Calculated properties

formula & symmetry & system & method & result \\
\hline
Al–V$_O$ pair (threefold O site) in polar-phase HfO$_2$ for Δμ(O) = −4 eV & - & - & VASP (HSE06 single points, Freysoldt) & depth of the first electron 1.74 eV; relaxation energy of the first electron 1.19 eV; binding energy 1.28 eV \\
LiNdSe2 & I41/amd & - & r²SCAN+rVV10 & volume 25.1 Å³ per atom \\
PPtSr & I4$_1$md, no. 109 & - & DFT (r2SCAN) & formation energy -1.23 eV per atom \\
AlPdSm & Pnma, no. 62 & - & DFT (r2SCAN) & density 7.65 g/cm³; energy above competing phases -46 meV/atom; states at Fermi level 0.47 per eV per atom \\
K$_2$O$_6$SbTa & Fm$\bar{3}$m, no. 225 & - & hybrid DFT (HSE06) & calculated least direct gap 4.45 eV \\
LaThPbSb & R3m & - & DFT (r2SCAN) & formation energy -0.99 eV per atom \\
BaOs$_2$Si$_2$ & I4/mmm, no. 139 & (001) surface, alternative termination & DFT (r2SCAN) & surface energy 1.05 J/m² \\
Al$_8$Cu$_2$Ni$_2$Zr & Fmmm, no. 69 & - & DFT (r2SCAN) & volume 14.1 Å³ per atom \\